Relaxed structures from a DFT study of these cases:
- trihydrido(trimethylamine)aluminium adsorbed on a full inhibitor layer of (dimethylamino)trimethylsilane (bound by SiMe3(NMe2) + H* → SiC3H9* + C2H7N; 0.7 per nm²) on methylated amorphous SiO2 (a model of SiOCH), with 2.8 Si-CH3 and 1.4 OH per nm²
- the reaction O-[C3H9Si]* + AlH3(NMe3) → O-AlH2(NMe3)* + [C3H9Si]H (AlH3(NMe3) = trihydrido(trimethylamine)aluminium) at a full inhibitor layer of (dimethylamino)trimethylsilane (bound by SiMe3(NMe2) + H* → SiC3H9* + C2H7N; 0.7 per nm²) on methylated amorphous SiO2 (a model of SiOCH), with 2.8 Si-CH3 and 1.4 OH per nm²
- the reaction O-H* + AlH3(NMe3) → O-AlH2(NMe3)* + H2 (AlH3(NMe3) = trihydrido(trimethylamine)aluminium) at a full inhibitor layer of (dimethylamino)trimethylsilane (bound by SiMe3(NMe2) + H* → SiC3H9* + C2H7N; 0.7 per nm²) on methylated amorphous SiO2 (a model of SiOCH), with 2.8 Si-CH3 and 1.4 OH per nm²
- the reaction AlH3(NMe3) → AlH3* + NMe3 (AlH3(NMe3) = trihydrido(trimethylamine)aluminium) at a full inhibitor layer of (dimethylamino)trimethylsilane (bound by SiMe3(NMe2) + H* → SiC3H9* + C2H7N; 0.7 per nm²) on methylated amorphous SiO2 (a model of SiOCH), with 2.8 Si-CH3 and 1.4 OH per nm²

They can include metastable forms and reference structures, such as a clean host or a free molecule. Learned potentials proposed many of the starting structures, and made any amorphous part.

A slab (C7H28O56Si30), relaxed in r2SCAN+rVV10 with the first 34 atoms held:
121
Lattice="12.0481 0 0 -0.1842 12.0409 0 0 0 27.5" pbc="T T F"
H 6.495 8.504 6
H 1.397 2.37 6.221
H 5.891 4.253 6.189
H 11.44 11.547 6.235
O 0.269 11.591 6.618
O 0.771 2.226 6.933
O 8.161 3.645 7.092
H 10.633 4.226 7.212
Si 6.606 3.958 7.436
Si 6.571 8.685 7.449
Si 0.771 0.764 7.654
O 7.192 10.182 7.743
H 2.94 4.14 7.884
Si 9.444 3.98 8.027
O 5.941 2.668 8.148
O 7.549 7.546 8.092
O 5.076 8.57 8.086
O 2.237 0.405 8.21
O 6.488 5.182 8.481
O 9.145 0.083 8.704
O 11.695 0.874 8.784
O 9.067 5.368 8.81
O 3.884 10.753 8.875
O 9.703 2.679 8.951
Si 7.654 6.183 8.968
Si 7.948 10.878 9
Si 3.326 0.06 9.347
Si 10.2 1.178 9.301
Si 4.285 9.267 9.312
O 8.806 9.659 9.647
O 2.968 8.441 9.835
O 6.863 11.426 10.101
O 5.329 9.28 10.562
O 2.308 11.819 10.685
Si 3.018 4.298 9.33
O 3.015 5.893 9.466
O 4.472 1.164 9.661
Si 5.366 2.513 9.669
O 4.386 3.746 9.99
O 1.805 3.597 10.148
O 7.306 6.461 10.517
Si 2.848 7.023 10.578
O 6.536 2.621 10.808
O 10.325 1.09 10.903
Si 9.202 9.482 11.213
O 1.404 6.789 11.282
O 11.727 3.268 11.532
O 10.678 10.031 11.486
O 4.133 7.032 11.582
Si 1.298 3.316 11.663
O 9.02 7.968 11.718
Si 7.092 11.467 11.715
Si 10.466 2.342 11.92
O 9.036 3.16 11.863
Si 4.968 8.4 11.917
Si 7.578 2.411 12.034
Si 7.676 7.091 11.951
Si 2.004 0.293 12.133
O 7.937 0.845 12.066
O 8.172 10.348 12.097
O 1.961 1.927 12.213
O 0.316 11.828 12.341
O 6.408 7.962 12.517
O 1.689 4.574 12.64
Si 1.157 6.121 12.747
O 5.862 11.27 12.743
Si 11.422 10.612 12.796
O 3.978 9.248 12.868
O 8.009 5.966 13.037
O 0.246 9.357 13.319
O 2.737 11.616 13.261
O 10.76 1.836 13.411
O 11.698 6.118 13.356
O 7.07 2.758 13.535
O 1.927 7.176 13.73
H 9.205 3.883 13.758
O 10.386 11.258 13.88
Si 3.354 10.279 13.956
Si 1.129 8.474 14.353
Si 5.963 11.247 14.409
Si 10.327 0.723 14.499
O 9.151 4.275 14.64
Si 8.5 5.775 14.58
H 7.094 9.125 14.667
H 8.281 10.418 14.75
O 6.229 0.726 14.933
O 8.78 1.031 14.851
Si 7.374 1.871 14.909
Si 11.309 6.46 14.939
O 2.263 9.496 14.879
O 4.53 10.712 14.949
O 9.719 6.797 14.968
C 7.275 10.132 15.046
H 6.225 5.489 15.433
O 0.076 7.824 15.396
H 11.416 4.138 15.746
C 7.096 6.076 15.724
H 6.818 7.131 15.678
O 11.25 0.906 15.79
H 0.881 5.015 16.041
C 11.839 5.094 16.052
H 7.217 10.104 16.137
C 7.195 2.79 16.487
H 6.282 3.386 16.492
H 8.043 3.432 16.706
H 7.345 5.845 16.76
H 11.041 10.058 16.82
H 0.695 10.517 16.851
H 11.535 5.299 17.081
H 7.103 2.044 17.28
C 11.78 10.666 17.346
Si 11.487 0.421 17.355
H 1.717 1.358 17.453
H 9.084 0.093 17.849
C 0.801 1.486 18.035
H 0.529 2.543 18.001
C 9.894 0.684 18.285
H 9.593 1.733 18.256
H 11.869 10.272 18.362
H 1.026 1.229 19.072
H 9.992 0.392 19.334

A slab (AlC10H40NO56Si30), relaxed in r2SCAN+rVV10 with the first 34 atoms held:
138
Lattice="12.0481 0 0 -0.1842 12.0409 0 0 0 30" pbc="T T F"
H 6.495 8.504 6
H 1.397 2.37 6.221
H 5.891 4.253 6.189
H 11.44 11.547 6.235
O 0.269 11.591 6.618
O 0.771 2.226 6.933
O 8.161 3.645 7.092
H 10.633 4.226 7.212
Si 6.606 3.958 7.436
Si 6.571 8.685 7.449
Si 0.771 0.764 7.654
O 7.192 10.182 7.744
H 2.94 4.14 7.884
Si 9.444 3.98 8.027
O 5.941 2.668 8.148
O 7.549 7.546 8.092
O 5.076 8.57 8.086
O 2.237 0.405 8.21
O 6.488 5.182 8.481
O 9.145 0.083 8.704
O 11.695 0.874 8.784
O 9.067 5.368 8.81
O 3.884 10.753 8.875
O 9.703 2.679 8.951
Si 7.654 6.183 8.968
Si 7.948 10.878 9.001
Si 3.326 0.06 9.346
Si 10.2 1.178 9.301
Si 4.285 9.267 9.312
O 8.806 9.659 9.647
O 2.968 8.441 9.835
O 6.863 11.426 10.101
O 5.329 9.28 10.562
O 2.308 11.819 10.685
Si 3.015 4.298 9.33
O 3.016 5.893 9.47
O 4.473 1.162 9.663
Si 5.365 2.515 9.667
O 4.383 3.744 9.99
O 1.802 3.595 10.147
O 7.314 6.463 10.517
Si 2.846 7.023 10.581
O 6.539 2.627 10.798
O 10.327 1.089 10.905
Si 9.21 9.488 11.213
O 1.404 6.786 11.288
O 11.733 3.264 11.545
O 10.682 10.048 11.493
O 4.132 7.037 11.586
Si 1.304 3.319 11.667
O 9.034 7.973 11.714
Si 7.09 11.466 11.713
Si 10.466 2.341 11.926
O 9.038 3.157 11.853
Si 4.988 8.39 11.913
Si 7.576 2.421 12.03
Si 7.696 7.087 11.951
Si 2.014 0.299 12.135
O 7.912 0.849 12.073
O 8.173 10.351 12.093
O 1.971 1.929 12.211
O 0.341 11.814 12.382
O 6.425 7.959 12.512
O 1.713 4.576 12.636
O 5.856 11.242 12.744
Si 1.172 6.119 12.76
Si 11.412 10.617 12.82
O 4.026 9.248 12.891
O 8.029 5.965 13.034
O 2.791 11.632 13.244
O 10.745 1.839 13.419
O 11.729 6.094 13.392
O 0.21 9.35 13.357
O 7.06 2.788 13.52
O 1.942 7.202 13.715
H 9.231 3.895 13.778
Si 3.347 10.276 13.927
O 10.362 11.273 13.881
Si 1.122 8.47 14.368
Si 6.007 11.268 14.397
Si 10.299 0.734 14.516
Si 8.514 5.789 14.585
O 9.133 4.275 14.66
H 7.067 9.125 14.678
H 8.292 10.385 14.68
O 8.742 1.044 14.837
O 6.193 0.754 14.868
Si 7.347 1.903 14.899
O 9.738 6.812 14.947
O 2.264 9.514 14.855
Si 11.321 6.437 14.976
C 7.295 10.133 15.03
O 4.533 10.712 14.98
H 6.24 5.526 15.413
O 0.109 7.796 15.428
H 11.381 4.115 15.74
C 7.114 6.097 15.725
H 6.842 7.155 15.715
O 11.2 0.909 15.814
H 3.853 4.843 15.778
H 2.972 6.359 16.018
C 11.754 5.068 16.114
H 7.279 10.139 16.121
H 0.784 4.985 16.285
C 7.127 2.8 16.479
H 6.241 3.436 16.45
C 3.557 5.588 16.521
H 7.989 3.403 16.75
H 7.349 5.83 16.756
H 4.465 6.068 16.926
H 10.955 10.072 16.903
H 0.612 10.557 16.916
Al 4.261 10.628 16.972
H 11.294 5.249 17.09
H 2.916 11.468 17.121
H 6.961 2.043 17.25
H 4.219 9.051 17.219
Si 11.39 0.446 17.401
C 11.696 10.694 17.411
H 5.613 11.361 17.411
H 3.799 3.137 17.475
H 1.612 1.369 17.589
N 2.764 4.953 17.555
H 8.96 0.111 17.803
H 0.406 2.598 17.991
H 1.712 6.702 18.006
C 0.664 1.542 18.103
H 9.458 1.747 18.242
C 3.517 3.897 18.206
C 9.759 0.697 18.266
H 11.801 10.317 18.432
C 2.301 5.937 18.517
H 4.439 4.275 18.687
H 2.902 3.42 18.97
H 3.134 6.443 19.036
H 0.824 1.339 19.165
H 9.821 0.395 19.315
H 1.67 5.453 19.265

A slab (AlC7H31O56Si30), relaxed in r2SCAN+rVV10 with the first 34 atoms held:
125
Lattice="12.0481 0 0 -0.1842 12.0409 0 0 0 30" pbc="T T F"
H 6.495 8.504 6
H 1.397 2.37 6.221
H 5.891 4.253 6.189
H 11.44 11.547 6.235
O 0.269 11.591 6.618
O 0.771 2.226 6.933
O 8.161 3.645 7.092
H 10.633 4.226 7.212
Si 6.606 3.958 7.436
Si 6.571 8.685 7.449
Si 0.771 0.764 7.654
O 7.192 10.182 7.744
H 2.94 4.14 7.884
Si 9.444 3.98 8.027
O 5.941 2.668 8.148
O 7.549 7.546 8.092
O 5.076 8.57 8.086
O 2.237 0.405 8.21
O 6.488 5.182 8.481
O 9.145 0.083 8.704
O 11.695 0.874 8.784
O 9.067 5.368 8.81
O 3.884 10.753 8.875
O 9.703 2.679 8.951
Si 7.654 6.183 8.968
Si 7.948 10.878 9.001
Si 3.326 0.06 9.346
Si 10.2 1.178 9.301
Si 4.285 9.267 9.312
O 8.806 9.659 9.647
O 2.968 8.441 9.835
O 6.863 11.426 10.101
O 5.329 9.28 10.562
O 2.308 11.819 10.685
Si 3.014 4.299 9.33
O 3.017 5.894 9.469
O 4.473 1.162 9.663
Si 5.364 2.515 9.667
O 4.381 3.744 9.99
O 1.799 3.603 10.148
O 7.318 6.461 10.519
Si 2.847 7.024 10.581
O 6.536 2.627 10.8
O 10.321 1.086 10.905
Si 9.211 9.488 11.212
O 1.404 6.791 11.286
O 11.726 3.26 11.537
O 10.683 10.051 11.487
O 4.133 7.036 11.586
Si 1.297 3.322 11.665
O 9.035 7.973 11.717
Si 7.088 11.463 11.712
Si 10.462 2.338 11.925
O 9.034 3.154 11.854
Si 4.987 8.39 11.914
Si 7.571 2.421 12.033
Si 7.698 7.086 11.954
Si 2.014 0.303 12.133
O 7.903 0.848 12.078
O 8.176 10.353 12.093
O 1.97 1.934 12.209
O 0.338 11.824 12.376
O 6.425 7.958 12.512
O 1.689 4.58 12.64
O 5.855 11.228 12.741
Si 1.157 6.126 12.755
Si 11.415 10.622 12.812
O 4.019 9.247 12.887
O 8.031 5.966 13.041
O 2.789 11.634 13.243
O 0.223 9.357 13.337
O 10.747 1.839 13.418
O 11.704 6.118 13.371
O 7.061 2.791 13.525
O 1.928 7.193 13.726
H 9.218 3.88 13.789
Si 3.345 10.277 13.925
O 10.367 11.272 13.878
Si 1.119 8.476 14.363
Si 6.008 11.256 14.394
Si 10.302 0.733 14.515
Si 8.5 5.776 14.596
O 9.138 4.27 14.668
H 7.078 9.117 14.677
H 8.295 10.385 14.684
O 8.746 1.043 14.836
O 6.197 0.745 14.856
Si 7.347 1.895 14.899
O 2.262 9.516 14.853
Si 11.313 6.455 14.959
O 9.724 6.794 14.978
C 7.297 10.126 15.031
O 4.534 10.706 14.977
H 6.225 5.481 15.439
O 0.083 7.82 15.412
C 7.089 6.082 15.726
H 6.795 7.132 15.675
O 11.202 0.908 15.814
H 11.424 4.131 15.761
H 0.885 5.014 16.065
C 11.843 5.089 16.068
H 7.278 10.131 16.122
C 7.116 2.777 16.484
H 6.193 3.358 16.473
H 7.946 3.427 16.744
H 7.334 5.863 16.765
H 10.983 10.063 16.83
H 0.636 10.552 16.944
Al 4.248 10.663 16.971
H 11.534 5.292 17.096
H 2.914 11.525 17.083
H 4.183 9.095 17.248
H 7.007 2.009 17.254
Si 11.377 0.423 17.398
C 11.694 10.676 17.391
H 5.609 11.386 17.399
H 1.577 1.403 17.608
H 8.949 0.05 17.795
C 0.629 1.522 18.135
H 0.33 2.571 18.079
C 9.737 0.657 18.249
H 9.42 1.701 18.206
H 11.746 10.274 18.406
H 0.803 1.277 19.185
H 9.802 0.375 19.303

A slab (C7H28O56Si30), relaxed in r2SCAN+rVV10 with the first 34 atoms held:
121
Lattice="12.0481 0 0 -0.1842 12.0409 0 0 0 27.5" pbc="T T F"
H 6.495 8.504 6
H 1.397 2.37 6.221
H 5.891 4.253 6.189
H 11.44 11.547 6.235
O 0.269 11.591 6.618
O 0.771 2.226 6.933
O 8.161 3.645 7.092
H 10.633 4.226 7.212
Si 6.606 3.958 7.436
Si 6.571 8.685 7.449
Si 0.771 0.764 7.654
O 7.192 10.182 7.743
H 2.94 4.14 7.884
Si 9.444 3.98 8.027
O 5.941 2.668 8.148
O 7.549 7.546 8.092
O 5.076 8.57 8.086
O 2.237 0.405 8.21
O 6.488 5.182 8.481
O 9.145 0.083 8.704
O 11.695 0.874 8.784
O 9.067 5.368 8.81
O 3.884 10.753 8.875
O 9.703 2.679 8.951
Si 7.654 6.183 8.968
Si 7.948 10.878 9
Si 3.326 0.06 9.347
Si 10.2 1.178 9.301
Si 4.285 9.267 9.312
O 8.806 9.659 9.647
O 2.968 8.441 9.835
O 6.863 11.426 10.101
O 5.329 9.28 10.562
O 2.308 11.819 10.685
Si 3.018 4.299 9.33
O 3.013 5.893 9.47
O 4.473 1.164 9.662
Si 5.368 2.514 9.67
O 4.386 3.746 9.99
O 1.805 3.599 10.15
O 7.305 6.461 10.517
Si 2.848 7.024 10.581
O 6.534 2.622 10.815
O 10.325 1.089 10.903
Si 9.202 9.48 11.212
O 1.405 6.794 11.291
O 11.725 3.268 11.532
O 10.681 10.025 11.475
O 4.132 7.034 11.585
Si 1.297 3.317 11.664
O 9.019 7.966 11.718
Si 7.094 11.466 11.715
Si 10.467 2.339 11.921
O 9.038 3.158 11.866
Si 4.967 8.402 11.918
Si 7.581 2.409 12.039
Si 7.674 7.091 11.952
Si 2.003 0.295 12.132
O 7.94 0.844 12.064
O 8.174 10.347 12.097
O 1.961 1.929 12.212
O 0.315 11.829 12.332
O 6.407 7.963 12.516
O 1.684 4.575 12.643
O 5.864 11.271 12.745
Si 1.156 6.121 12.754
Si 11.43 10.605 12.781
O 3.977 9.252 12.868
O 8.003 5.966 13.038
O 0.265 9.353 13.293
O 2.735 11.62 13.261
O 10.765 1.827 13.409
O 11.698 6.127 13.363
O 7.084 2.749 13.546
O 1.93 7.172 13.741
H 9.213 3.89 13.753
O 10.394 11.241 13.871
Si 3.354 10.284 13.956
Si 1.133 8.478 14.347
Si 5.966 11.241 14.411
Si 10.344 0.706 14.494
O 9.169 4.284 14.634
Si 8.502 5.777 14.579
H 7.093 9.112 14.619
H 8.278 10.401 14.777
O 6.246 0.716 14.944
O 8.797 1.01 14.852
Si 7.396 1.856 14.915
Si 11.302 6.48 14.942
O 2.262 9.501 14.878
O 4.528 10.718 14.95
O 9.712 6.813 14.962
C 7.265 10.105 15.037
H 6.231 5.475 15.438
O 0.063 7.854 15.39
C 7.102 6.061 15.733
H 6.822 7.116 15.705
O 11.278 0.883 15.777
H 11.439 4.161 15.752
H 0.874 5.074 16.097
C 11.831 5.126 16.07
H 7.182 10.037 16.124
C 7.252 2.767 16.501
H 6.343 3.368 16.538
H 8.109 3.402 16.703
H 1.401 11.128 16.729
H 7.359 5.813 16.763
H 10.534 10.031 16.763
H 11.487 5.322 17.089
H 1.912 0.745 17.237
Si 11.537 0.272 17.297
H 7.177 2.014 17.289
H 9.232 11.045 17.395
C 1.111 11.907 17.437
C 10.291 10.796 17.505
H 9.998 1.88 18.373
H 11.65 2.501 18.353
H 1.356 11.549 18.44
C 11.047 1.603 18.503
H 10.424 10.352 18.495
H 11.182 1.277 19.537

A slab (AlC10H40NO56Si30), relaxed in r2SCAN+rVV10 with the first 34 atoms held:
138
Lattice="12.0481 0 0 -0.1842 12.0409 0 0 0 30" pbc="T T F"
H 6.495 8.504 6
H 1.397 2.37 6.221
H 5.891 4.253 6.189
H 11.44 11.547 6.235
O 0.269 11.591 6.618
O 0.771 2.226 6.933
O 8.161 3.645 7.092
H 10.633 4.226 7.212
Si 6.606 3.958 7.436
Si 6.571 8.685 7.449
Si 0.771 0.764 7.654
O 7.192 10.182 7.744
H 2.94 4.14 7.884
Si 9.444 3.98 8.027
O 5.941 2.668 8.148
O 7.549 7.546 8.092
O 5.076 8.57 8.086
O 2.237 0.405 8.21
O 6.488 5.182 8.481
O 9.145 0.083 8.704
O 11.695 0.874 8.784
O 9.067 5.368 8.81
O 3.884 10.753 8.875
O 9.703 2.679 8.951
Si 7.654 6.183 8.968
Si 7.948 10.878 9.001
Si 3.326 0.06 9.346
Si 10.2 1.178 9.301
Si 4.285 9.267 9.312
O 8.806 9.659 9.647
O 2.968 8.441 9.835
O 6.863 11.426 10.101
O 5.329 9.28 10.562
O 2.308 11.819 10.685
Si 3.017 4.296 9.33
O 3.012 5.892 9.466
O 4.472 1.164 9.662
Si 5.368 2.514 9.671
O 4.385 3.745 9.99
O 1.804 3.599 10.151
O 7.302 6.463 10.514
Si 2.846 7.022 10.576
O 6.533 2.621 10.816
O 10.321 1.086 10.903
Si 9.193 9.484 11.217
O 1.402 6.793 11.282
O 11.723 3.256 11.532
O 10.663 10.041 11.498
O 4.13 7.029 11.582
Si 1.292 3.315 11.664
O 9.017 7.967 11.719
Si 7.086 11.47 11.715
Si 10.463 2.329 11.931
O 9.037 3.155 11.872
Si 7.675 7.087 11.948
Si 4.969 8.395 11.913
Si 7.578 2.408 12.044
Si 1.998 0.298 12.128
O 7.937 0.843 12.065
O 8.154 10.341 12.1
O 1.968 1.932 12.215
O 0.306 11.845 12.325
O 6.406 7.955 12.516
O 1.671 4.577 12.643
Si 1.144 6.123 12.744
O 5.849 11.286 12.74
Si 11.422 10.628 12.797
O 3.981 9.247 12.864
O 8.004 5.955 13.026
O 11.683 6.146 13.344
O 0.277 9.378 13.289
O 2.72 11.612 13.263
O 10.761 1.827 13.419
O 7.072 2.747 13.548
O 1.92 7.171 13.734
H 9.219 3.882 13.762
Si 3.353 10.276 13.946
O 10.417 11.259 13.914
Si 1.128 8.48 14.334
Si 5.962 11.248 14.404
Si 10.355 0.73 14.546
O 9.163 4.284 14.639
Si 8.493 5.773 14.57
H 7.107 9.121 14.555
O 8.787 1.017 14.85
H 8.272 10.42 14.78
Si 7.39 1.859 14.922
Si 11.288 6.49 14.926
O 9.696 6.819 14.95
O 2.27 9.487 14.878
O 4.521 10.721 14.947
O 6.237 0.716 14.954
C 7.259 10.101 15.011
H 6.22 5.448 15.402
O 0.05 7.867 15.376
H 6.777 7.105 15.643
H 11.445 4.171 15.708
C 7.075 6.056 15.702
H 1.92 0.091 15.847
O 11.249 0.901 15.836
C 11.827 5.135 16.039
H 0.87 5.079 16.067
H 7.159 9.999 16.093
H -0.092 10.566 16.343
C 7.227 2.776 16.502
H 6.303 3.354 16.533
H 8.069 3.432 16.704
H 7.318 5.834 16.741
C 2.233 0.021 16.889
H 2.762 11.241 16.995
H 11.486 5.303 17.063
H 2.698 0.961 17.181
H 9.446 8.86 17.178
H 7.174 2.023 17.292
Al 11.775 1.278 17.445
C 0.239 10.53 17.379
H 0.958 9.716 17.504
H 8.374 11.756 17.537
H 0.678 2.55 17.581
H 7.898 8.193 17.676
N 0.859 11.824 17.737
C 8.856 8.565 18.049
H 11.426 10.359 18.024
H 6.784 11.247 18.128
C 7.816 11.454 18.426
H 9.366 7.725 18.529
H 10.672 1.025 18.57
H 7.992 0.267 19.107
C 1.257 11.806 19.158
Si 8.592 9.969 19.257
H 1.996 11.019 19.332
H 1.873 0.731 19.42
H 9.92 10.368 19.814
H 0.376 11.626 19.773
H 6.528 9.095 20.313
C 7.514 9.397 20.676
H 7.952 8.543 21.195
H 7.368 10.194 21.408

A slab (AlC7H30NO56Si29), relaxed in r2SCAN+rVV10 with the first 34 atoms held:
124
Lattice="12.0481 0 0 -0.1842 12.0409 0 0 0 30" pbc="T T F"
H 6.495 8.504 6
H 1.397 2.37 6.221
H 5.891 4.253 6.189
H 11.44 11.547 6.235
O 0.269 11.591 6.618
O 0.771 2.226 6.933
O 8.161 3.645 7.092
H 10.633 4.226 7.212
Si 6.606 3.958 7.436
Si 6.571 8.685 7.449
Si 0.771 0.764 7.654
O 7.192 10.182 7.744
H 2.94 4.14 7.884
Si 9.444 3.98 8.027
O 5.941 2.668 8.148
O 7.549 7.546 8.092
O 5.076 8.57 8.086
O 2.237 0.405 8.21
O 6.488 5.182 8.481
O 9.145 0.083 8.704
O 11.695 0.874 8.784
O 9.067 5.368 8.81
O 3.884 10.753 8.875
O 9.703 2.679 8.951
Si 7.654 6.183 8.968
Si 7.948 10.878 9.001
Si 3.326 0.06 9.346
Si 10.2 1.178 9.301
Si 4.285 9.267 9.312
O 8.806 9.659 9.647
O 2.968 8.441 9.835
O 6.863 11.426 10.101
O 5.329 9.28 10.562
O 2.308 11.819 10.685
Si 3.016 4.296 9.329
O 3.016 5.892 9.463
O 4.473 1.163 9.663
Si 5.367 2.514 9.67
O 4.383 3.744 9.99
O 1.802 3.598 10.148
O 7.305 6.463 10.516
Si 2.849 7.021 10.574
O 6.536 2.629 10.808
O 10.32 1.085 10.903
Si 9.196 9.484 11.216
O 1.403 6.789 11.275
O 11.724 3.255 11.534
O 10.67 10.036 11.494
O 4.132 7.03 11.581
Si 1.293 3.312 11.662
O 9.018 7.969 11.72
Si 7.087 11.47 11.715
Si 10.464 2.328 11.932
O 9.038 3.155 11.873
Si 4.97 8.396 11.914
Si 7.575 2.414 12.038
Si 7.676 7.09 11.951
Si 1.999 0.295 12.129
O 7.928 0.848 12.061
O 8.163 10.347 12.099
O 1.967 1.929 12.214
O 0.309 11.837 12.33
O 6.407 7.959 12.517
O 1.679 4.573 12.638
Si 1.151 6.12 12.737
O 5.855 11.276 12.745
Si 11.42 10.622 12.798
O 3.98 9.247 12.865
O 8.007 5.963 13.035
O 11.691 6.137 13.34
O 0.266 9.37 13.302
O 2.723 11.612 13.264
O 10.762 1.822 13.418
O 7.061 2.761 13.537
H 9.216 3.88 13.747
O 1.928 7.171 13.723
Si 3.353 10.275 13.948
O 10.409 11.257 13.906
Si 1.132 8.471 14.334
Si 5.957 11.258 14.411
Si 10.332 0.725 14.536
O 9.169 4.275 14.628
Si 8.505 5.768 14.575
H 7.079 9.132 14.667
O 8.761 1.013 14.815
H 8.269 10.423 14.755
O 6.209 0.736 14.939
Si 7.374 1.867 14.907
Si 11.305 6.466 14.927
O 2.269 9.485 14.878
O 9.716 6.801 14.962
C 7.263 10.137 15.049
O 4.519 10.72 14.951
H 6.24 5.449 15.442
O 0.07 7.84 15.382
H 11.484 4.135 15.68
C 7.101 6.054 15.725
H 6.806 7.104 15.672
O 11.202 0.902 15.842
H 1.723 0.156 15.891
C 11.855 5.1 16.024
H 0.898 5.061 16.051
H 7.206 10.11 16.14
H -0.151 10.488 16.295
C 7.238 2.77 16.498
H 6.307 3.335 16.56
H 8.076 3.435 16.686
H 7.361 5.834 16.761
C 2.043 0.074 16.928
H 11.509 5.248 17.049
H 2.648 11.363 17.005
H 2.417 1.041 17.263
H 7.216 2.009 17.283
C 0.182 10.415 17.328
H 0.964 9.655 17.406
Al 11.472 1.06 17.548
N 0.697 11.732 17.763
H 0.16 2.403 17.997
H 11.381 10.138 17.952
H 10.299 0.474 18.463
C 1.104 11.664 19.18
H 1.89 10.915 19.312
H 1.659 0.599 19.492
H 0.24 11.397 19.787
